First-principles data

Ag2Ta2Se5 [P1] by r2SCAN+rVV10 -> magnetization M 0.00 μ_B/atom
CsTaS4 [#4] by DFT-HSE06 -> magnetization M 0.00 μ_B/atom